Simulation summary

compound; symmetry; method; remark; result
monoclinic Mo3S4SeTe; No. 8; rVV10; -; "hole effective mass m_h* harmonically averaged over directions 0.952 m_0; G_VRH 30.36 GPa; polycrystalline Young's modulus (Hill) 76.03 GPa; Voigt-Reuss-Hill Poisson ratio ν_VRH 0.252"
Mg3Zn3S2Se4; Cm; r2SCAN meta-GGA; -; hole effective mass m_h* harmonically averaged over directions 0.559 m_0
triclinic Cd2Mg3ZnS2Se4; No. 1; WC; -; "hole effective mass m_h* harmonically averaged over directions 0.416 m_0; formation energy referenced to the Imm2 phases of CdZn2SSe2 and CdMg2SSe2 1.622 meV/atom"
Cs2GeF2Cl4; I4/mmm; r2SCAN meta-GGA; doubtful; hole effective mass m_h* harmonically averaged over directions 1.637 m_0
triclinic Al4SeS5; No. 1; AM05; -; "hole effective mass m_h* harmonically averaged over directions 1.526 m_0; formation energy referenced to the Cc phases of Al2Se3 and Al2S3 1.412 meV/atom"
monoclinic sodium lithium cadmium oxide NaLiCdO2; No. 12; DFT (PBEsol); doubtful; hole effective mass m_h* harmonically averaged over directions 0.780 m_0
trigonal RbLiGeF6; No. 149; DFT (PBEsol); doubtful; hole effective mass m_h* harmonically averaged over directions 8.224 m_0
hexagonal LiY2C3O9F; No. 187; DFT-LDA; doubtful; hole effective mass m_h* harmonically averaged over directions 1.621 m_0
orthorhombic potassium yttrium lutetium fluoride KYLuF7; No. 38; r2SCAN meta-GGA; doubtful; hole effective mass m_h* harmonically averaged over directions 6.917 m_0
monoclinic Hf2HgI2Br2; No. 12; r²SCAN+rVV10; doubtful; hole effective mass m_h* harmonically averaged over directions 1.025 m_0
orthorhombic ZrTaO4F; No. 17; r2SCAN meta-GGA; doubtful: two programs disagree under PBEsol; hole effective mass m_h* harmonically averaged over directions 1.939 m_0
Pb5STe4; R3m; vdW-DF-cx; -; hole effective mass m_h* harmonically averaged over directions 0.674 m_0
BeNa2I3Br; Cm; DFT (PBEsol); -; "hole effective mass m_h* harmonically averaged over directions 1.236 m_0; G_VRH 4.50 GPa; polycrystalline Young's modulus (Hill) 11.55 GPa; Voigt-Reuss-Hill Poisson ratio ν_VRH 0.284; speed of sound (longitudinal, polycrystalline) 2.030 km/s"
orthorhombic francium palladium hydride FrPdH; No. 63; r2SCAN meta-GGA; doubtful; hole effective mass m_h* harmonically averaged over directions 1.493 m_0
tetragonal beryllium mercury zinc sulfide BeHgZn2S4; No. 121; r2SCAN meta-GGA; -; hole effective mass m_h* harmonically averaged over directions 0.540 m_0
In6AlAsSb6; Imm2; HISS; -; hole effective mass m_h* harmonically averaged over directions 0.228 m_0
trigonal sodium indium zirconium fluoride NaInZrF6; No. 149; HSE06 hybrid DFT; doubtful; hole effective mass m_h* harmonically averaged over directions 2.160 m_0
InAlS2; C2; r2SCAN meta-GGA; doubtful: this method may have relaxed the cell to another structure than the given one; hole effective mass m_h* harmonically averaged over directions 1.089 m_0
cubic barium gallium bismuth oxide Ba2GaBiO6; No. 225; HSE06 hybrid DFT; doubtful; hole effective mass m_h* harmonically averaged over directions 1.008 m_0
tetragonal magnesium cadmium mercury sulfide MgCd2HgS4; No. 121; r²SCAN+D4; -; hole effective mass m_h* harmonically averaged over directions 0.510 m_0
tetragonal potassium magnesium gallium oxide KMg2GaO4; No. 121; r2SCAN meta-GGA; doubtful; hole effective mass m_h* harmonically averaged over directions 2.128 m_0
CdHg2Zn2S5; R3m; mBJ; -; hole effective mass m_h* harmonically averaged over directions 0.542 m_0
KBaSeBr; P4/mmm; r2SCAN meta-GGA; doubtful; hole effective mass m_h* harmonically averaged over directions 0.568 m_0
triclinic I8BrCl3; No. 1; r²SCAN+D3(BJ); doubtful: it relaxed to a cell whose proportions differ from the given one's by over 8%; "hole effective mass m_h* harmonically averaged over directions 1.368 m_0; G_VRH 4.04 GPa; polycrystalline Young's modulus (Hill) 10.53 GPa; highest zone-center phonon frequency of the computed cell 250.8 1/cm; formation energy referenced to the C2 phases of I2Br and I2Cl 0.412 meV/atom; Voigt-Reuss-Hill Poisson ratio ν_VRH 0.304"
rhombohedral CaCAs2; No. 166; r2SCAN meta-GGA; -; hole effective mass m_h* harmonically averaged over directions 0.237 m_0
orthorhombic francium potassium bromide FrK4Br5; No. 71; r2SCAN meta-GGA; doubtful; hole effective mass m_h* harmonically averaged over directions 1.050 m_0
rhombohedral magnesium zinc selenide Mg2Zn3Se5; No. 160; r2SCAN meta-GGA; -; hole effective mass m_h* harmonically averaged over directions 0.424 m_0
orthorhombic H5NI2; No. 44; r²SCAN+D3(BJ); doubtful; hole effective mass m_h* harmonically averaged over directions 1.188 m_0
InPS3Se; P1; PBEsol+D3(BJ); -; hole effective mass m_h* harmonically averaged over directions 0.775 m_0
rhombohedral lithium beryllium phosphide LiBeP; No. 166; r²SCAN+D3(BJ); -; hole effective mass m_h* harmonically averaged over directions 0.340 m_0
La4Se5S; Pm; r2SCAN meta-GGA; -; hole effective mass m_h* harmonically averaged over directions 0.782 m_0
tetragonal Cs2SF4Cl2; No. 87; AM05; -; hole effective mass m_h* harmonically averaged over directions 4.053 m_0